Calculated properties

* InAsTe₃ in P2₁/m, monoclinic: r²SCAN+rVV10 mean force-constant self-term for In 73 N/m, mean force-constant self-term for As 72 N/m, mean force-constant self-term for Te 75 N/m